Ge5SiN8 in I-4, tetragonal, applied [100]–[001] shear of +6.75%; DFT-PBE; εs 11.9
4H-SiC in P6_3mc, hexagonal, biaxially strained by +3% in the (0001) plane; DFT-PBE; lowest ω_opt(Γ) (< 0 if imaginary) 190.2 cm^-1; relative permittivity εr (electronic contribution, averaged over directions) 7.294 [experiment: unstrained SiC (4H, P63mc): electronic permittivity 6.56 (in the basal plane)]
HfSn3O8 in P-4m2; GW (G0W0 from PBE); computed direct gap Eg,dir 2.596 eV
SbInSe2Te, sheet, +1% biaxial strain in its plane; PBE+D3 (remark: without LO-TO splitting); highest-frequency Γ mode without LO–TO splitting 186 cm^-1